Calculated properties

Ba₁.₅Sr₁.₅V₂O₈ (space group R3̄m), random substitutional alloy by DFT (r2SCAN) -> mean first-shell distance R for Sr–O pairs 2.75 Å, mean first-shell distance R for Ba–O pairs 2.83 Å